Simulation summary

Calculations on Ag$_2$MoBr$_6$ (R$\bar{3}$) (+0.5% uniaxial strain parallel to [11$\bar{2}$0]) with PBEsol+DMFT yield a largest long-lived d-shell local moment in the paramagnetic state of 2.158 μB and a largest equal-time local magnetic moment of any d shell of 2.599 μB.